First-principles data

Formula; Symmetry; Case; Method; Remark; Highest-frequency Γ mode without LO–TO splitting [cm⁻¹]
AlSiTe3; P-31m, no. 162; using the InSiTe3 cell parameters; rVV10; without LO-TO splitting; 465